DFT results

[DFT-r2SCAN] MoSi₂ (I4/mmm), cadmium diffusion via vacancies, substitutional on the Si site, paired with V_Si (remark: not checked against measurements; may not be converged with the cell's size): solute–vacancy binding energy (positive = attractive) = -0.12 eV